monoclinic HfO2 [P21/c], W on Hf's site next to a vacancy of O, charge +2, spin 1, on the O site with 3 Hf at a mean 2.08 Å, about C1 symmetry, nucleus: O with 1 W at 2.00 Å and 2 Hf at 2.12 to 2.14 Å, 2.0 Å from the atom with the most spin / DD-PBE0 on HSE06 geometries (remark: the sign means little, as η is near 1) / e²qQ/h for ¹⁷O 3.04 MHz